{"compound": "NbSiC2", "space_group": "P3m1", "method": "PET-OMAD-S (machine-learned potential)", "remark": "without LO-TO splitting", "highest-frequency Γ mode without LO–TO splitting [cm^-1]": 818}